Calculated properties

PBEsol predicts that CoSn4 in No. 142 has a density of states within about 0.4 eV of the Fermi level of 0.439 states/eV per atom.

r2SCAN predicts that Li replacing Ni in NiPtRh2 in No. 123 (substituted fraction x = 1/8) has a density of states within about 0.4 eV of the Fermi level of 1.118 states/eV per atom, a spin polarisation near the Fermi level of -32.89 %, a net spin moment of the cell of 15.99 μB and a largest spin moment on one atom of 1.050 μB.

HSE06 gives the neutral Sn vacancy (next to 12 Pd) in Au6Pd7Sn3 in No. 123 (32-atom host supercell) a density of states within about 0.4 eV of the Fermi level of 0.277 states/eV per atom.

r2SCAN gives Zr4Rh3Co in Pm a density of states within about 0.4 eV of the Fermi level of 0.613 states/eV per atom.